Computed values

a-GaZnO (Ga:Zn = 5:1), O atom (of a hydroxyl; neighbours Ga at 1.84 Å (which has 4 O), Ga at 1.89 Å (5 O); H at 1.044 Å; 1.04 Å from the defect) at interstitial H (charge +1; as a hydroxyl; nearest metals Ga at 2.3 Å, Ga at 2.4 Å, Zn at 2.4 Å, Ga at 2.7 Å and Ga at 2.8 Å), broadened by 1 eV, energy scale aligned to the experimental peak of ZnO by r2SCAN with a full core hole (remark: not checked against measurements; a learned potential made the glass) -> O K-edge absorption cross section at the 1st of 2 peaks 1.42 Mb, O K-edge XANES peak height (absolute cross section, 2nd of 2 peaks) 1.26 Mb
a-InGaZnO (In:Ga:Zn = 1:4:1), O atom (neighbours Ga at 1.92 Å (which has 4 O), Zn at 1.95 Å (4 O), Ga at 2.00 Å (5 O), Ga at 2.01 Å (4 O); 2.87 Å from the defect) at an O vacancy (charge 0; the missing O was bonded to 2 Ga; nearest metals Ga at 1.7 Å, Ga at 1.7 Å, Zn at 2.7 Å, Ga at 2.9 Å and Zn at 3.1 Å), broadened by 1 eV, energy scale aligned to the experimental peak of ZnO by LAK with a full core hole on r2SCAN geometries (remark: not checked against measurements; a learned potential made the glass) -> O K-edge absorption cross section at the 1st of 2 peaks 1.15 Mb, O K-edge XANES peak height (absolute cross section, 2nd of 2 peaks) 0.80 Mb
a-InGaZnO (In:Ga:Zn = 2:3:1), O atom (of a hydroxyl; neighbours Ga at 1.88 Å (which has 4 O), In at 2.22 Å (5 O); H at 0.978 Å; 0.98 Å from the defect) at interstitial H (charge +1; as a hydroxyl; nearest metals Ga at 2.3 Å, Zn at 2.5 Å, In at 2.6 Å, Ga at 3.0 Å and In at 3.2 Å), broadened by 1 eV, energy scale aligned to the experimental peak of ZnO by r2SCAN with a full core hole (remark: not checked against measurements; a learned potential made the glass) -> O K-edge absorption cross section at the 1st of 2 peaks 1.50 Mb, O K-edge XANES peak height (absolute cross section, 2nd of 2 peaks) 0.37 Mb
a-InGaZnO (In:Ga:Zn = 4:1:1), O atom (neighbours In at 2.09 Å (which has 5 O), In at 2.10 Å (5 O), In at 2.13 Å (5 O), In at 2.26 Å (5 O); 2.72 Å from the defect) at an O vacancy (charge 0; the missing O was bonded to 3 In and 2 Zn; nearest metals In at 1.5 Å, In at 2.3 Å, In at 2.4 Å, Zn at 2.4 Å and Zn at 2.5 Å), broadened by 1 eV, energy scale aligned to the experimental peak of ZnO by r2SCAN with a full core hole (remark: not checked against measurements; a learned potential made the glass) -> O K-edge absorption cross section at the 1st of 3 peaks 1.11 Mb, O K-edge XANES peak height (absolute cross section, 2nd of 3 peaks) 0.89 Mb, σ_abs at the 3rd of 3 O K-edge peaks 0.35 Mb
a-InGaZnO (In:Ga:Zn = 1:3:2), O atom (neighbours Ga at 1.89 Å (which has 5 O), Ga at 1.90 Å (4 O), Zn at 1.95 Å (4 O), Zn at 2.32 Å (5 O)), melt-quench model no. 6, without defects, 1 eV smearing, energy calibration from the experimental ZnO peak position by LAK with a full core hole on r2SCAN geometries (remark: not checked against measurements; a learned potential made the glass) -> O K-edge XANES peak cross-section (only peak) 1.18 Mb
a-InZnO (In:Zn = 1:3), O atom (neighbours Zn at 1.92 Å (which has 4 O), Zn at 1.98 Å (4 O), In at 2.05 Å (6 O), In at 2.10 Å (5 O)), melt-quench model no. 5, without defects, 1 eV smearing, energy calibration from the experimental ZnO peak position by r2SCAN with half a core hole (remark: not checked against measurements; a learned potential made the glass) -> O K-edge absorption cross section at the 1st of 4 peaks 0.94 Mb, O K-edge XANES peak height (absolute cross section, 2nd of 4 peaks) 0.76 Mb, σ_abs at the 3rd of 4 O K-edge peaks 0.91 Mb, oxygen K-edge X-ray absorption cross section at peak 4 of 4 0.47 Mb
a-GaZnO (Ga:Zn = 1:2), O atom (neighbours Ga at 1.88 Å (which has 4 O), Zn at 1.92 Å (4 O), Zn at 2.05 Å (4 O), Zn at 2.18 Å (5 O)), melt-quench model no. 1, without defects, 1 eV smearing, energy calibration from the experimental ZnO peak position by r2SCAN with half a core hole (remark: not checked against measurements; a learned potential made the glass) -> O K-edge absorption cross section at the 1st of 3 peaks 0.85 Mb, O K-edge XANES peak height (absolute cross section, 2nd of 3 peaks) 1.18 Mb, σ_abs at the 3rd of 3 O K-edge peaks 0.90 Mb
amorphous In-Ga oxide (In:Ga = 2:1), O atom (neighbours In at 2.09 Å (which has 6 O), In at 2.17 Å (6 O), In at 2.22 Å (6 O)), defect-free, quenched sample 8, 1 eV broadening, energy scale calibrated to ZnO's measured peak by LAK with a full core hole on r2SCAN geometries (remark: not checked against measurements; a learned potential made the glass) -> O K-edge absorption cross section at the 1st of 3 peaks 0.94 Mb, O K-edge XANES peak height (absolute cross section, 2nd of 3 peaks) 0.72 Mb, σ_abs at the 3rd of 3 O K-edge peaks 0.39 Mb